Simulation summary

Formula & Symmetry & Theory & Formation energy per atom [eV atom⁻¹] \\
\hline
orthorhombic CaYbHf$_2$O$_6$ & Pmn2$_1$ & r²SCANh & -3.66 \\